Calculated properties

DFT-r2SCAN gives Ru3Rh4B3 (P63mc) an enthalpy of formation of -0.18 eV per atom.